## Pd3P4S2 (space group P21/c)
r2SCAN+rVV10 results
compression modulus: 82 GPa

## La3Ag3Bi4 (space group I-43d)
r²SCAN results
compression modulus: 62 GPa

## NaCaTa2O4F (space group P-6c2)
r²SCAN results
compression modulus: 139 GPa

## Mg2MnIrO6 (space group R3)
r²SCAN results
compression modulus: 202 GPa

## nickel diphosphide (space group Pnnm)
GGA-PBEsol results
compression modulus: 162 GPa

## LiZn3 (space group Pnma)
r²SCAN results
compression modulus: 66 GPa

## molybdenum oxide tetrafluoride (space group P4/n)
r²SCAN results
compression modulus: 11 GPa

## Zn7CoTe8 (space group Pmm2)
r2SCAN+rVV10 results
compression modulus: 52 GPa

## InGaS2 (space group R3m)
r²SCAN results
compression modulus: 23 GPa

## Ir3Si2 (space group P-3m1)
r²SCAN results
compression modulus: 264 GPa

## YBeSi2 (space group Cmcm)
r2SCAN+rVV10 results
compression modulus: 98 GPa

## TaVC2 (space group R-3m)
r²SCAN results
compression modulus: 289 GPa

## Na2VO3 (space group Cmc21)
r2SCAN+U results
compression modulus: 75 GPa

## Pb4Sn2TaAsO13 (space group Pc)
r²SCAN results
compression modulus: 139 GPa

## PdBi3 (space group Im-3)
r2SCAN+rVV10 results
compression modulus: 69 GPa

## HfSnO4 (space group P-421m)
r²SCAN results
compression modulus: 217 GPa

## LiTi3C2O2 (space group R-3m)
r²SCAN results
compression modulus: 184 GPa

## BaCuAs2O7 (space group P21/c)
r2SCAN+U results
compression modulus: 58 GPa

## gamma-selenium(IV) oxide
r2SCAN+rVV10 results
compression modulus: 31 GPa

## YInSe3 (space group R3m)
r2SCAN+rVV10 results
compression modulus: 36 GPa

## Ga2PSe (space group P63mc)
r2SCAN+rVV10 results
compression modulus: 47 GPa

## Cs2TlSb7 (space group P-1)
r2SCAN+rVV10 results
compression modulus: 10 GPa

## MgBe7Te8 (space group F-43m)
r2SCAN+rVV10 results
compression modulus: 57 GPa

## Li2Rh3Si5 (space group Ibam)
r²SCAN results
compression modulus: 133 GPa